- Sn2Ge2S4Te3Se, sheet: revPBE+D3 (remark: doubtful: it includes the strain energy of another functional's geometry) alloy formation energy referenced to the corresponding SnGeS₂Se₂ and SnGeS₂Te₂ sheets 10.84 meV atom⁻¹
- Sn₂Ge₂S₄TeSe₃, 2D form: revPBE+D3 (remark: doubtful: it includes the strain energy of another functional's geometry) alloy formation energy referenced to the corresponding SnGeS₂Se₂ and SnGeS₂Te₂ sheets 14.56 meV atom⁻¹